{"compound": "Li4CrF6", "space_group": "P21/c", "method": "r2SCAN+U", "energy above hull [meV/atom]": 67, "density [g/cm³]": 3.02}
{"compound": "La7P5Sb", "space_group": "Cmcm, No. 63", "method": "r2SCAN+rVV10", "formation energy [eV per atom]": -1.67}
{"compound": "Cl5CsK2Pu", "space_group": "Immm, No. 71", "method": "r2SCAN+rVV10", "volume [Å³ per atom]": 34.4}
{"compound": "Cl6MgPuTl", "space_group": "P-31c, No. 163", "method": "r2SCAN+U", "electrons per atom (filled shells, Cl 3p)": 5.5, "band centre from the valence band top (filled shells, Cl 3p) [eV]": -2.78}
{"compound": "F5Hg2", "space_group": "P-1, No. 2", "method": "r2SCAN meta-GGA", "electron mass (at 12° from [1−10]) [m_e]": 3.0, "electron mass (at 12° from [111]) [m_e]": 8.5, "electron mass (at 14° from [10−1]) [m_e]": 38}
{"compound": "Cr3O12Tl2", "space_group": "Pbcn, No. 60", "method": "r2SCAN meta-GGA", "electron density of states mass [m_e]": 4.0, "effective density of conduction states at 300 K [per cm³]": 2e+20, "distance to the next conduction band [eV]": 0.00, "hole mass [m_e]": 7.0, "hole density of states mass [m_e]": 5.6, "effective density of valence states at 300 K [per cm³]": 3.3e+20}
{"compound": "C4H2Cl2N2", "space_group": "P2_1/c, No. 14", "method": "r2SCAN+rVV10", "elastic constant (C11) [GPa]": 23.8, "elastic constant (C12) [GPa]": 12.4, "elastic constant (C13) [GPa]": 8.1, "elastic constant (C22) [GPa]": 27.2, "elastic constant (C23) [GPa]": 4.8, "elastic constant (C33) [GPa]": 16.9}
{"compound": "Li2Na2PaSe4", "space_group": "C2/m, No. 12", "method": "r2SCAN meta-GGA", "magnetisation [T]": 0.053}
{"compound": "ScHf2Sb", "space_group": "Cmcm", "method": "r2SCAN meta-GGA", "colour CIELAB (L*)": 72, "colour CIELAB (a*)": 5, "colour CIELAB (b*)": -1, "colour CIELAB (C*)": 5}
{"compound": "AlGdPt2Si", "space_group": "P4/nmm, No. 129", "method": "r2SCAN meta-GGA", "volume [Å³ per atom]": 17.9}
{"compound": "Sr2GeP2", "space_group": "P21/c", "method": "r2SCAN+rVV10", "electrons per atom (filled shells, Ge 4s)": 1.4, "band centre from the valence band top (filled shells, Ge 4s) [eV]": -9.18, "electrons per atom (filled shells, Ge 4p)": 2.8, "electrons per atom (filled shells, P 3p)": 4.4, "band centre from the valence band top (filled shells, P 3p) [eV]": -2.00}
{"compound": "Y2ScPt7P3", "space_group": "I-4m2", "method": "r2SCAN meta-GGA", "mean Bader basin volume (Y) [Å³]": 14.3, "mean Bader basin volume (Sc) [Å³]": 9.4, "mean Bader basin volume (Pt) [Å³]": 20.1, "mean Bader basin volume (P) [Å³]": 14.4}